{"compound": "tetragonal ordered Cd₀.₅Zn₀.₅GeP₂", "space_group": "I4̄", "system": "Alᵢ defect", "method": "the study of a defect (r²SCAN, against HSE06's band edges)", "defect formation energy for a midgap Fermi level, minimized over the allowed atomic chemical potentials [eV]": 3.86, "interstitial formation energy at mid-gap (elemental reference) [eV]": 2.69}
{"compound": "trigonal BaGe₄O₉", "space_group": "P321", "system": "Ti_Ge defect", "method": "the study of a defect (r²SCAN, against HSE06's band edges, with one trapped carrier's self-interaction removed)", "defect formation energy for a midgap Fermi level, minimized over the allowed atomic chemical potentials [eV]": 0.12}
{"compound": "MgZn4Te5", "space_group": "P3m1", "system": "Ag on Zn's site", "method": "the study of a defect (r²SCAN+rVV10, against HSE06's band edges, with one trapped carrier's self-interaction removed)", "defect formation energy for a midgap Fermi level, minimized over the allowed atomic chemical potentials [eV]": 0.05}
{"compound": "monoclinic Cd₅ZnO₆", "space_group": "C2/m", "system": "Cuᵢ defect", "method": "the study of a defect (r²SCAN, against HSE06's band edges)", "defect formation energy for a midgap Fermi level, minimized over the allowed atomic chemical potentials [eV]": 0.80, "interstitial formation energy at mid-gap (elemental reference) [eV]": 0.80}
{"compound": "orthorhombic Zn₂TiO₄", "space_group": "Imma", "system": "Cl_O defect", "method": "the study of a defect (r²SCAN, against HSE06's band edges, with one trapped carrier's self-interaction removed)", "defect formation energy for a midgap Fermi level, minimized over the allowed atomic chemical potentials [eV]": 0.37}
{"compound": "rock salt MgS", "system": "As_S defect", "method": "the study of a defect (r²SCAN, against HSE06's band edges)", "defect formation energy for a midgap Fermi level, minimized over the allowed atomic chemical potentials [eV]": 1.17}
{"compound": "monoclinic SrBi₂O₄", "space_group": "C2/m", "system": "Ge_Bi defect", "method": "the study of a defect (r²SCAN+rVV10, against HSE06's band edges)", "defect formation energy for a midgap Fermi level, minimized over the allowed atomic chemical potentials [eV]": 1.67}
{"compound": "4H-SnS2", "space_group": "P63mc", "system": "Y on Sn's site", "method": "the study of a defect (r²SCAN+rVV10, against HSE06's band edges, with one trapped carrier's self-interaction removed)", "defect formation energy for a midgap Fermi level, minimized over the allowed atomic chemical potentials [eV]": 1.44}
{"compound": "SrSiO3", "space_group": "Pm-3m", "system": "Ga on Si's site", "method": "the study of a defect (r²SCAN, against HSE06's band edges, with one trapped carrier's self-interaction removed)", "defect formation energy for a midgap Fermi level, minimized over the allowed atomic chemical potentials [eV]": -1.22}
{"compound": "hexagonal ZnTe", "space_group": "P6₄22", "system": "Liᵢ defect", "method": "the study of a defect (r²SCAN+rVV10, against HSE06's band edges)", "defect formation energy for a midgap Fermi level, minimized over the allowed atomic chemical potentials [eV]": 0.89, "interstitial formation energy at mid-gap (elemental reference) [eV]": -0.49}
{"compound": "cubic SrTiO₃", "system": "Fᵢ defect", "method": "the study of a defect (r²SCAN, against HSE06's band edges)", "defect formation energy for a midgap Fermi level, minimized over the allowed atomic chemical potentials [eV]": 2.61, "interstitial formation energy at mid-gap (elemental reference) [eV]": -0.65}
{"compound": "Pb3TiO5", "space_group": "P21", "system": "interstitial Na", "method": "the study of a defect (r²SCAN, against HSE06's band edges, with one trapped carrier's self-interaction removed)", "defect formation energy for a midgap Fermi level, minimized over the allowed atomic chemical potentials [eV]": 1.24, "interstitial formation energy at mid-gap (elemental reference) [eV]": -0.41}
{"compound": "MgHg2Te3", "space_group": "Cc", "system": "interstitial Cu", "method": "the study of a defect (r²SCAN+rVV10, against HSE06's band edges)", "defect formation energy for a midgap Fermi level, minimized over the allowed atomic chemical potentials [eV]": 0.63, "interstitial formation energy at mid-gap (elemental reference) [eV]": 0.63}
{"compound": "rhombohedral Sc₂O₃", "space_group": "R3̄c", "system": "Mg_Sc defect", "method": "the study of a defect (r²SCAN, against HSE06's band edges, with one trapped carrier's self-interaction removed)", "defect formation energy for a midgap Fermi level, minimized over the allowed atomic chemical potentials [eV]": -0.15}
{"compound": "RhSbAs", "space_group": "P21/c", "system": "interstitial H", "method": "the study of a defect (r²SCAN+rVV10, against HSE06's band edges)", "defect formation energy for a midgap Fermi level, minimized over the allowed atomic chemical potentials [eV]": 1.48}
{"compound": "Ta3N5", "space_group": "Cmcm", "system": "interstitial C", "method": "the study of a defect (r²SCAN, against HSE06's band edges)", "defect formation energy for a midgap Fermi level, minimized over the allowed atomic chemical potentials [eV]": 1.08, "interstitial formation energy at mid-gap (elemental reference) [eV]": 1.08}
{"compound": "tetragonal Al₂GeTe", "space_group": "I4̄2d", "system": "P_Te defect", "method": "the study of a defect (r²SCAN, against HSE06's band edges)", "defect formation energy for a midgap Fermi level, minimized over the allowed atomic chemical potentials [eV]": 0.41}
{"compound": "orthorhombic MgZn₂S₃", "space_group": "Cmc2₁", "system": "V_S defect", "method": "the study of a defect (r²SCAN, against HSE06's band edges)", "defect formation energy for a midgap Fermi level, minimized over the allowed atomic chemical potentials [eV]": 2.23}
{"compound": "Zr2ON2", "space_group": "C2/m", "system": "Sc on Zr's site", "method": "the study of a defect (r²SCAN, against HSE06's band edges)", "defect formation energy for a midgap Fermi level, minimized over the allowed atomic chemical potentials [eV]": 1.28}
{"compound": "tetragonal ordered CdTe₀.₅Se₀.₂₅S₀.₂₅", "space_group": "I4̄2m", "system": "Liᵢ defect", "method": "the study of a defect (r²SCAN+rVV10, against HSE06's band edges)", "defect formation energy for a midgap Fermi level, minimized over the allowed atomic chemical potentials [eV]": 0.03, "interstitial formation energy at mid-gap (elemental reference) [eV]": -1.45}
{"compound": "frohbergite (FeTe₂)", "system": "Pt_Fe defect", "method": "the study of a defect (r²SCAN, against HSE06's band edges)", "defect formation energy for a midgap Fermi level, minimized over the allowed atomic chemical potentials [eV]": 0.99}
{"compound": "rhombohedral BiAlO3", "space_group": "R3c", "system": "interstitial Ga", "method": "the study of a defect (r²SCAN, against HSE06's band edges, with one trapped carrier's self-interaction removed)", "defect formation energy for a midgap Fermi level, minimized over the allowed atomic chemical potentials [eV]": 3.77, "interstitial formation energy at mid-gap (elemental reference) [eV]": 1.65}
{"compound": "monoclinic ordered In₀.₂₅Al₀.₇₅N", "space_group": "Cm", "system": "C_N defect", "method": "the study of a defect (r²SCAN, against HSE06's band edges)", "defect formation energy for a midgap Fermi level, minimized over the allowed atomic chemical potentials [eV]": 4.03}
{"compound": "orthorhombic Ag₃SbS₄", "space_group": "Pmn2₁", "system": "W_Sb defect", "method": "the study of a defect (r²SCAN, against HSE06's band edges)", "defect formation energy for a midgap Fermi level, minimized over the allowed atomic chemical potentials [eV]": 0.57}
{"compound": "monoclinic Zn₃Mo₂O₉", "space_group": "P2₁/m", "system": "Niᵢ defect", "method": "the study of a defect (r²SCAN, against HSE06's band edges)", "defect formation energy for a midgap Fermi level, minimized over the allowed atomic chemical potentials [eV]": 1.12, "interstitial formation energy at mid-gap (elemental reference) [eV]": 0.88}
{"compound": "tetragonal SmBi₂O₄Br", "space_group": "P4/mmm", "system": "Ni_Bi defect", "method": "the study of a defect (r²SCAN, against HSE06's band edges)", "defect formation energy for a midgap Fermi level, minimized over the allowed atomic chemical potentials [eV]": 1.59}
{"compound": "orthorhombic BaSiN₂", "space_group": "Cmce", "system": "B_Si defect", "method": "the study of a defect (r²SCAN, against HSE06's band edges)", "defect formation energy for a midgap Fermi level, minimized over the allowed atomic chemical potentials [eV]": 1.56}
{"compound": "tetragonal Hf₃GeO₈", "space_group": "I4̄2m", "system": "Znᵢ defect", "method": "the study of a defect (r²SCAN, against HSE06's band edges)", "defect formation energy for a midgap Fermi level, minimized over the allowed atomic chemical potentials [eV]": 3.74, "interstitial formation energy at mid-gap (elemental reference) [eV]": 3.17}
{"compound": "orthorhombic ZnSnAsP", "space_group": "I2₁2₁2₁", "system": "Cᵢ defect", "method": "the study of a defect (r²SCAN, against HSE06's band edges)", "defect formation energy for a midgap Fermi level, minimized over the allowed atomic chemical potentials [eV]": 4.38, "interstitial formation energy at mid-gap (elemental reference) [eV]": 4.38}
{"compound": "orthorhombic Mg₂PN₃", "space_group": "Cmc2₁", "system": "Si_P defect", "method": "the study of a defect (r²SCAN, against HSE06's band edges, with one trapped carrier's self-interaction removed)", "defect formation energy for a midgap Fermi level, minimized over the allowed atomic chemical potentials [eV]": -0.26}
{"compound": "Zr6O11", "space_group": "Pmm2", "system": "interstitial Cl", "method": "the study of a defect (r²SCAN, against HSE06's band edges)", "defect formation energy for a midgap Fermi level, minimized over the allowed atomic chemical potentials [eV]": 1.16, "interstitial formation energy at mid-gap (elemental reference) [eV]": -1.59}
{"compound": "Sr4Ti3O10", "space_group": "I4/mmm", "system": "Na on Sr's site", "method": "the study of a defect (r²SCAN, against HSE06's band edges, with one trapped carrier's self-interaction removed)", "defect formation energy for a midgap Fermi level, minimized over the allowed atomic chemical potentials [eV]": 0.28}